Computed values

## Be<sub>2</sub>Dy<sub>2</sub>GeO<sub>7</sub> (space group P-42<sub>1</sub>m, #113), 600 K
DFT (r2SCAN) results
κ<sub>ph</sub> ∥ a: 2.8 W/m·K
κ<sub>L</sub>,b: 2.8 W/m·K
c-axis lattice thermal conductivity: 3.1 W/m·K

## zircon (O<sub>4</sub>SiZr), 600 K
DFT (r2SCAN) results
lattice heat conductivity: 10 W/m·K
isotopically pure κ<sub>ph</sub>: 10 W/m·K
κ<sub>lat</sub> (grain size 100 nm): 7.7 W/m·K
lattice thermal diffusivity: 3.1 mm²/s
heat capacity at constant volume (C<sub>v</sub>): 3.32 MJ/(m³ K)
anharmonic linewidth/frequency (heat-capacity-weighted, %): 1.9

## AlB2-type B<sub>2</sub>Mn, 600 K
DFT (r2SCAN) results
remark: metallic, and in good metals electrons carry most of the heat; by PBEsol, their part is 27 W/(m K) at 300 K; the lattice part leaves out scattering by electrons, so may be too high
lattice heat conductivity: 31 W/m·K
isotopically pure κ<sub>ph</sub>: 34 W/m·K
κ<sub>lat</sub> (grain size 100 nm): 20 W/m·K
lattice thermal diffusivity: 6.8 mm²/s
heat capacity at constant volume (C<sub>v</sub>): 4.60 MJ/(m³ K)
anharmonic linewidth/frequency (heat-capacity-weighted, %): 1.2

## SrBON (space group P21/c), at 600 K
DFT (r2SCAN) results
κ<sub>ph</sub> ∥ a: 1.3 W/m·K
κ<sub>L</sub>,b: 1.7 W/m·K
c-axis lattice thermal conductivity: 1.1 W/m·K